{"compound": "hydroxylated (1̄11) surface of monoclinic ZrO₂ with 4.5 bridging OH groups per nm²", "system": "surface O atom (bonded to Zr, and to B of the adsorbate; accepting an H bond from O; 0.3 Å above the adsorbate-free surface's top heavy atom) beside the adsorbed product of the step O-H* + BCl3 → O-BCl2* + HCl, coverage 0.75 per nm²", "method": "PBEsol ΔSCF on r²SCAN+rVV10 geometries", "remark": "its lab check passed, but had no case like this; the product may have lower forms", "E_B(O 1s) (adsorbate-free surface E_vac = 0, calibrated to one experimental line) [eV]": 534.99, "O 1s core-level shift with respect to the substrate line [eV]": 0.16}
{"compound": "bare Rh(111)", "system": "O atom (in Cl2OW; bonded to W, and to Rh of the surface) of reacted WOCl4 (split into Cl2OW (on Rh) and 2 × Cl (on Rh)), coverage 1.01 per nm²", "method": "r²SCAN ΔSCF on r²SCAN+rVV10 geometries", "remark": "its lab check passed, but had no case like this; other products may be lower", "O 1s BE (vs. E_F, one-point calibration to experiment) [eV]": 530.30}
{"compound": "ZnO(101̄0) (wurtzite), hydroxylated, with 3.0 terminal OH/nm², 3.0 bridging OH/nm² and 3.0 H₂O/nm²", "system": "surface O atom (bonded to H and Zn, and to Mg of the adsorbate; 0.1 Å above the adsorbate-free surface's top heavy atom) beside the adsorbed product of the step O-H* + MgCp2 → O-Mg(C5H5)* + CpH, coverage 0.75 per nm²", "method": "HSE06 ΔSCF on r²SCAN+rVV10 geometries", "remark": "its lab check passed, but had no case like this; the product may have lower forms", "E_B(O 1s) (adsorbate-free surface E_vac = 0, calibrated to one experimental line) [eV]": 536.02, "O 1s core-level shift with respect to the substrate line [eV]": 1.07}
{"compound": "pristine (001) facet of m-HfO₂", "system": "O atom (bonded to H and C, and to Hf of the surface; donating an H bond to O) of intact adsorbed iPrOH, coverage 0.95 per nm²", "method": "PBEsol ΔSCF on r²SCAN+rVV10 geometries", "remark": "its lab check passed, but had no case like this; the surface is metastable, as it has a lower form; at best metastable, as a reacted form is lower; a bond of the surface opens", "E_B(O 1s) (adsorbate-free surface E_vac = 0, calibrated to one experimental line) [eV]": 538.86, "O 1s core-level shift with respect to the substrate line [eV]": 2.68}
{"compound": "bare TiN(100)", "system": "O atom (in C4H10AlO; bonded to C and Al, and to Ti of the surface) of the adsorbed product of the step AlMe2(OiPr) → AlMe(OiPr)* + Me*, coverage 0.86 per nm²", "method": "r²SCAN ΔSCF on r²SCAN+rVV10 geometries", "remark": "its lab check passed, but had no case like this; the program warned about the relaxation's electronic state; the product may have lower forms; the hole is probably overscreened in this small cell", "O 1s BE (vs. E_F, one-point calibration to experiment) [eV]": 532.52}
{"compound": "clean (001) face of TiSi₂ in the C54 structure", "system": "O atom (in C6MoO5; bonded to C, and to Ti of the surface) of reacted Mo(CO)6 (split into C6MoO5 (on Si and Ti) and O (on Si and Ti)), coverage 0.64 per nm²", "method": "PBEsol ΔSCF on r²SCAN+rVV10 geometries", "remark": "its lab check passed, but had no case like this; the thin slab distorts; the surface is metastable, as it has a lower form; other products may be lower", "O 1s BE (vs. E_F, one-point calibration to experiment) [eV]": 533.16}
{"compound": "bare bixbyite In2O3(111)", "system": "O atom (bonded to C, and to 2 In of the surface) of intact adsorbed HCOOH, coverage 0.56 per nm²", "method": "PBEsol ΔSCF on r²SCAN+rVV10 geometries", "remark": "at best metastable, as a reacted form is lower; a bond of the surface opens", "E_B(O 1s) (adsorbate-free surface E_vac = 0, calibrated to one experimental line) [eV]": 536.01, "O 1s core-level shift with respect to the substrate line [eV]": 0.90}
{"compound": "clean (111) surface of iridium", "system": "O atom (bonded to C and Ti, and to Ir of the surface; one of 3 alike) of intact adsorbed Ti(OiPr)4, coverage 0.63 per nm²", "method": "PBEsol ΔSCF on r²SCAN+rVV10 geometries", "remark": "its lab check passed, but had no case like this", "O 1s BE (vs. E_F, one-point calibration to experiment) [eV]": 531.50}
{"compound": "hydroxylated (001) surface of anatase TiO₂ with 4.7 terminal OH groups per nm²", "system": "O atom (in C11H18OTi; bonded to C and Ti) of the adsorbed product of the step O-H* + O-Ti(C5Me5)(OMe)2* → (O)2Ti(C5Me5)(OMe)* + MeOH (earlier: Ti(C5Me5)(OMe)3 binds at O-H and loses OMe as MeOH), coverage 0.78 per nm²", "method": "HSE06 ΔSCF on r²SCAN+rVV10 geometries", "remark": "its lab check passed, but had no case like this; the real surface's full reconstruction is left out; the product may have lower forms", "E_B(O 1s) (adsorbate-free surface E_vac = 0, calibrated to one experimental line) [eV]": 536.80, "O 1s core-level shift with respect to the substrate line [eV]": 1.05}
{"compound": "Ge(100)-2×1 surface saturated with H–Ge–Ge–OH dimers, all oriented the same way within a row", "system": "surface O atom (bonded to Ge, and to Ta of the adsorbate; level with the adsorbate-free surface's top heavy atom) beside the adsorbed product of the step O-H* + Ta(NMe2)5 → O-Ta(NMe2)4* + HNMe2, coverage 0.78 per nm²", "method": "r²SCAN ΔSCF on r²SCAN+rVV10 geometries", "remark": "its lab check passed, but had no case like this; the product may have lower forms", "E_B(O 1s) (adsorbate-free surface E_vac = 0, calibrated to one experimental line) [eV]": 534.38}
{"compound": "clean (111) surface of silver", "system": "O atom (in ClMoO2; bonded to Mo, and to Ag of the surface) of the adsorbed product of the step MoO2Cl2 → MoO2Cl* + Cl*, coverage 0.87 per nm²", "method": "r²SCAN ΔSCF on r²SCAN+rVV10 geometries", "remark": "its lab check passed, but had no case like this; the product may have lower forms", "O 1s BE (vs. E_F, one-point calibration to experiment) [eV]": 529.99}
{"compound": "amorphous SiO2 with 4.1 OH per nm²", "system": "surface O atom (bonded to Si, and to Si of the adsorbate; 0.5 Å below the adsorbate-free surface's top heavy atom; one of 3 alike) beside the adsorbed product of the step O-H* + (O)2Si(OEt)2* → (O)3Si(OEt)* + EtOH (earlier: Si(OEt)4 binds at O-H and loses OEt as EtOH, then the grafted group loses OEt as EtOH to another O-H), coverage 0.69 per nm²", "method": "r²SCAN ΔSCF on r²SCAN+rVV10 geometries", "remark": "its lab check passed, but had no case like this; one small patch, and a learned potential made the glass; the surface is metastable, as it has a lower form; the product may have lower forms", "E_B(O 1s) (adsorbate-free surface E_vac = 0, calibrated to one experimental line) [eV]": 538.18, "O 1s core-level shift with respect to the substrate line [eV]": -0.02, "initial-state component of the O 1s binding energy shift with respect to the substrate line [eV]": -0.07, "O 1s final-state shift vs. the substrate line [eV]": 0.05}